Calculated properties

DFT (PBE) predicts that NbTi3C4 (space group R-3m) has a calculated energy gap of 0.00 eV. DFT (r2SCAN) gives Ag2In4Sn (space group I4mm) a DOS near E_F (about ±0.2 eV) of 0.410 states/eV per atom. DFT (LDA) gives InSb3Se3Te3 (space group Cm) (remark: doubtful: it includes the strain energy of another functional's geometry) a formation energy of -0.15 eV atom⁻¹. DFT (r2SCAN) gives C14 Laves phase TiFe2 (space group P63/mmc) (remark: doubtful) a magnetization M of 1.05 Bohr magnetons per atom. DFT (PBEsol) gives RhTe2 (space group Pnnm) a formation energy of -0.41 eV atom⁻¹. DFT (PBE) gives Co2Ni2GeSi3 (space group Pm) ((001) plane strained biaxially by +2.4%) a longest Si bond length in the first coordination shell of 2.757 Å and a strain along the (001) plane normal of -2.206 %. DFT (PBE) gives Lu2InN3 (space group Immm) a frequency of the lowest Γ-point optical mode (negative values denote imaginary frequencies) of 95.85 cm-1. DFT (PBEsol) predicts that PdNiSi2 (space group Pmc21) (uniaxial strain ∥ [100]: -2.4%, transverse dimensions constant) has an avg. NN distance r_NN of 2.313 Å, a min. Si–1NN distance of 2.288 Å and a longest Si bond length in the first coordination shell of 2.663 Å. DFT (PBEsol) gives Sc2BN3 (space group P3m1) an electron band mass of 0.31 m₀. LAK gives wurtzite AlAs a total energy per atom referenced to the zinc-blende (B3) structure of 9.86 meV/atom. optB88-vdW gives HfWVC3 (space group P-3m1) a volume per atom of 10.5 Å3/atom. DFT (PBEsol) predicts that rutile-type IrO2 ((001) plane strained biaxially by -0.75%) has a DOS near E_F (about ±0.2 eV) of 0.468 states/eV per atom, a strain energy of 1.958 meV/atom and an average of the two in-plane principal stresses (tension taken as positive) of -3.643 GPa.